Computed values

When the reaction O-Fe(acac)2* + H2O → O-Fe(OH)(acac)* + Hacac (co-reactant's ligand exchange; following O-H* + Fe(acac)3 → O-Fe(acac)2* + Hacac; the grafted Fe is bonded to one O of the surface) on silanol-terminated SiO2(101) in the α-cristobalite structure, α_OH = 4.9 OH/nm² (single silanols only) (1.63 nm² surface cell) is calculated with ωB97M-V//r²SCAN+rVV10 (remark: not checked against measurements), the adsorption energy before reaction (negative if bound) is -0.77 eV, the reaction energy (from the separated reactants to the separated products) is 0.87 eV, the reaction energy (from the separated reactants to the adsorbed products, before desorption) is 0.14 eV and the desorption energy of the gaseous product is 0.73 eV.